First-principles data

With r²SCAN with HSE06's shift, we obtain for amorphous indium-germanium-silicon-tellurium (12 at.% In, 17 at.% Ge, 35 at.% Si and 36 at.% Te) (remark: a learned potential made the glass; this method failed a lab check: Tauc gap, between like materials) a theoretical Tauc-plot optical bandgap of 0.567 eV.